With rVV10, we obtain for a 2D slab of NbMoS2Se2 in #8 (thickness 1 layer) a density of states within about 0.2 eV of the Fermi energy of 0.625 states/eV per atom.
With r²SCAN+D3(BJ), we obtain for the O(N) defect (site 1 of 3) in Zr7C2N5 in #2 (on 1 of 10 sublattice sites) a density of states within about 0.4 eV of the Fermi energy of 0.289 states/eV per atom.
With SCAN, we obtain for the Pb(Sb) defect in Hf5GaSb3 in #193 (on 1 of 12 sublattice sites) a density of states within about 0.4 eV of the Fermi energy of 0.386 states/eV per atom.
With vdW-DF-C09, we obtain for the Au2Ag7Ga2(0 1 0) surface in #12 (12.0-Å-thick slab) (remark: doubtful: it includes the strain energy of another functional's geometry) a specific surface energy of 1.61 J/m².
Calculations on the CsTlTe(11-20) surface in #156 (7.5-Å-thick slab) with LDA yield a calculated minimum direct energy gap of 1.159 eV.
Calculations on Hf4AlP in #97 with HSE06 yield a density of states within about 0.4 eV of the Fermi energy of 0.309 states/eV per atom.
With PBEsol, we obtain for AcOH in #166 a formation energy of -2.18 eV atom⁻¹.
With r²SCAN, we obtain for the neutral V(P) defect in TaPO5 in #129 (28 atoms/cell) a mean outward displacement of first-shell atoms from the defect site of -0.099 Å and a largest displacement of a host atom of 0.223 Å.
With r²SCAN, we obtain for Sr2As5P in #8 a formation energy of -0.74 eV atom⁻¹.
With optB86b-vdW, we obtain for Pd5Au2Zn2 in #12 a density of states within about 0.2 eV of the Fermi energy of 0.446 states/eV per atom.
With r²SCAN, we obtain for the Cs(Ba) defect in fluorite-type BaF2 (on 1 of 8 sublattice sites) a total spin magnetic moment of the cell of 1 Bohr magnetons and a max. atomic spin moment m_s of 0.079 Bohr magnetons.
Calculations on the (11-20) surface of Na4CdAs2 in R-3m (10.2 Å film) with HISS yield an EA of 2.81 eV.
Calculations on the (001) surface of Ni5Ga6 in Immm (11.9 Å film) with PBEsol yield a work function of 4.75 eV.
Calculations on the Mg2GeSi2O8(0 0 1) surface in #12 (7.6-Å-thick slab) with r²SCAN yield a mean NN distance of 1.710 Å, a film thickness measured between the outermost atomic centers of 6.893 Å and a closest atom–atom distance of 1.562 Å.
Calculations on the Hf2WTiO8(0 0 1) surface in #71 (10.1-Å-thick slab) with r²SCAN yield a work function of 3.77 eV.
Calculations on the Se(Te) defect (site 1 of 6) in ScBi2SbTe6 in #6 (on 1 of 24 sublattice sites) with LDA yield a calculated width of the largest electronic gap close to E_F of 0.570 eV and a calculated E_LUMO − E_HOMO of 0.570 eV.